formula, space group, case, functional, remark, result, observed
NiPdCu8In2 intermetallic, No. 71, -, DFT-PBEsol, doubtful: the cell and its end members may not have kept one structure, ΔE_mix vs. P6/mmm PdCu4In and P6/mmm NiCu4In 1.508 meV atom⁻¹, -
TaNb2Au6Pb3 intermetallic, No. 65, -, PET-OMAD-S (machine-learned potential), without LO-TO splitting, highest optical phonon frequency at Γ 189 cm^-1, -
indium gallium telluride (In2GaTe3), No. 164, -, DFT-HSE06, -, density of states N(E) averaged over approximately EF ± 0.2 eV 0.408 states/eV per atom, -
lanthanum scandium selenide (LaScSe3), No. 62, -, DFT-PBEsol, doubtful, static dielectric constant κ 24.9, -
Cu3Al intermetallic, No. 166, -, DFT-PBEsol, -, cell volume per atom 12.3 Å³/atom, -
2H-zinc selenide, -, -, DFT-r2SCAN, -, formation energy -0.84 eV/atom, ZnSe (F-43m): formation enthalpy -163 kJ/mol (298 K)
potassium sodium copper arsenide (KNaCuAs), No. 40, -, DFT-PBEsol, -, formation energy -0.30 eV/atom, -
yttrium indium oxide (YIn5O9), No. 8, -, r2SCAN+D3(BJ)-ATM, doubtful: it includes the strain energy of another functional's geometry, ΔE_mix vs. C2/m Y2O3 and C2/m In2O3 1.309 meV atom⁻¹, -
copper aluminum ditelluride, No. 122, under biaxial strain of -1.6% in the (001) plane, DFT-HSE06, -, lowest zone-centre optic mode frequency (negative when imaginary) 57.99 cm^-1, -
scandium zinc indium oxide (ScZnInO4), No. 74, -, DFT-PBEsol, -, lowest zone-centre optic mode frequency (negative when imaginary) 78.32 cm^-1; average high-frequency dielectric constant 4.574; directionally averaged lattice thermal conductivity κL at 300 K 13.43 W m-1 K-1; mean κ_lat of the monoisotopic crystal at T = 300 K 13.52 W m-1 K-1; static refractive index n(0) averaged over directions 2.139, -
CrPd2 intermetallic, No. 69, -, DFT-r2SCAN, -, cell volume per atom 14.5 Å³/atom, -
PbF4, I41/amd, -, EV93, -, calculated lowest direct bandgap 2.034 eV, -
delafossite YCuO2, No. 166, -, DFT-PBEsol, -, C44 13.41 GPa; ν_VRH 0.374, -
magnesium mercury telluride (MgHgTe2), No. 156, -, DFT-HSE06, -, electron band mass 0.08 m₀, -
Hf2ZrS2Te2Se2, No. 12, -, HSE06+D3(BJ), -, calculated band gap 0.00 eV, -
AlGe2Sb, I-42d, -, CHGNet 0.3.0 (machine-learned potential), doubtful: it relaxed to a cell whose proportions differ from the given one's by over 8%, lowest zone-centre optic mode frequency (negative when imaginary) -38.64 cm^-1, -
magnesium zinc oxide (MgZnO2), No. 156, under biaxial strain of -1% in the (0001) plane, PET-OMat-S (machine-learned potential), -, cell volume per atom 12.2 Å³/atom, -
Nb3MoCN2, No. 44, -, r2SCAN+SOC, -, density of states N(E) averaged over approximately EF ± 0.2 eV 0.362 states/eV per atom, -
Ta3NbW4 intermetallic, No. 123, -, PET-OMAD-S (machine-learned potential), -, lowest zone-centre optic mode frequency (negative when imaginary) 49.70 cm^-1, -
tantalum titanium boride (TaTiB4), No. 47, "SL with (m, n) = (1, 1)", DFT-PBEsol, -, cell volume per atom 8.7 Å³/atom, -
strontium calcium oxide (Sr3CaO8), No. 3, -, DFT-r2SCAN, doubtful, hole conductivity effective mass (directional harmonic mean) 1.791 m₀, -
NbRh2Zn, I4/mmm, -, PET-OMat-S (machine-learned potential), -, C44 92.92 GPa; ν_VRH 0.346; longitudinal sound velocity vl (polycrystalline) 5.417 km/s; transverse acoustic velocity vT in polycrystalline form 2.631 km/s; Debye temperature from elastic wave velocities 357.2 K, -
anti-Ruddlesden-Popper Ca4P2O, -, -, HSEsol, -, calculated band gap 1.99 eV, -
BeCd3S2Se2, No. 160, cell parameters taken from BeZn3S2Se2, DFT-HSE06, -, calculated band gap 2.50 eV, -